Calculated properties

IrLi2MoO6 (R-3, rhombohedral) by LDA -> density of states within about 0.2 eV of the Fermi level 0.573 states/eV per atom, spin polarisation near the Fermi level -35.38 %, largest spin moment on one atom 0.403 μB